According to r2SCAN on HSE06 geometries, a complex of a substitutional Zn impurity and Li in an interstitial position in elemental silicon (0 charge state, S = 1/2, symmetry close to C1) (remark: probably depends on the cell's size) has a total net spin on lithium atoms of 0.01 electrons, a total net spin on silicon atoms of 0.92 electrons and a total net spin on zinc atoms of 0.07 electrons.